DFT results

KYSiSe3S (P2_1); r2SCAN; mixing enthalpy with respect to P21 KYSiS4 and P21 KYSiSe4: -1.095 meV atom⁻¹